First-principles data

We ran r2SCAN meta-GGA on RhAuSn2(02-21) in P-3m1 and found that its E_vac − EF is 4.43 eV.

We ran r2SCAN meta-GGA on the (110) surface of PtZnSb in F-43m and found that its E_vac − EF is 4.73 eV.

We ran r2SCAN+rVV10 on GaSb2Te(110) in P4/mmm and found that its E_vac − EF is 4.51 eV.

We ran r2SCAN meta-GGA on the (001) surface of HfVAs in I4/mmm and found that its E_vac − EF is 2.81 eV.

We ran r2SCAN meta-GGA on TaRu(112) in P4/mmm and found that its E_vac − EF is 4.18 eV.

We ran r2SCAN meta-GGA on NiGeSb(100) in P2_1/c (different surface termination, without spin polarization) and found that its E_vac − EF is 4.64 eV.

We ran r2SCAN meta-GGA on Y12Ag5In(111) in Immm and found that its E_vac − EF is 3.32 eV.

We ran r2SCAN meta-GGA on Ba2Rh2Sn(110) in C2/c and found that its E_vac − EF is 2.02 eV.

When MgPdAl6(101) in P4/mmm is calculated with r2SCAN meta-GGA, the E_vac − EF is 4.00 eV.

When the (10-10) surface of Ta3GeC2 in P63/mmc is calculated with r2SCAN meta-GGA, the E_vac − EF is 3.71 eV.

When SmTiPt6(111) in P4/mmm is calculated with r2SCAN meta-GGA, the E_vac − EF is 4.27 eV.

When ScPtAl(100) in Pnma is calculated with r2SCAN meta-GGA, the E_vac − EF is 3.01 eV.

When the (001) surface of VAgAl in P4/nmm is calculated with DFT (PBEsol), the E_vac − EF is 4.64 eV.

We ran r2SCAN+rVV10 on HgCd2(111) in I4/mmm and found that its E_vac − EF is 4.09 eV.

We ran r2SCAN+rVV10 on BaCu2Zn3(11-21) in P6/mmm and found that its E_vac − EF is 2.77 eV.

When NbNi4(110) in I4/m (NM calculation) is calculated with r2SCAN meta-GGA, the E_vac − EF is 4.49 eV.